Computed values

| Formula | Symmetry | Case | Theory | Remark | Result | measured |
|---|---|---|---|---|---|---|
| SnSi7 | P-43m | - | GW (G0W0 from PBE) | - | calculated VBM–CBM gap 0.69 eV | - |
| rock-salt GaN | Fm-3m | +1.6% uniaxial strain along [111] | PW91 | doubtful: the gap is so narrow that the bands may be inverted | directionally averaged hole effective mass (harmonic mean) 0.652 m0 | unstrained GaN (wurtzite, P63mc): hole mass 0.8 m_e |